Task: estimate the GGA-PBEsol result for Cu6AuSn (space group P-6m2).
Answer: formation energy -0.03 eV/atom

Task: estimate the r²SCAN result for Fe3Co3Pt2 (space group Fmmm) (remark: doubtful: it relaxed to a cell whose proportions differ from the given one's by over 8%).
Answer: formation energy -0.19 eV/atom

Task: estimate the PET-OMat-S (machine-learned potential) result for a freestanding sheet of Sb2STe2 (space group R-3m) (1 ML) (remark: doubtful: it includes the strain energy of another functional's geometry).
Answer: formation energy -0.16 eV/atom

Q: What does HSE give for SrHOI (space group C2/m)?
A: The formation energy is -2.00 eV/atom.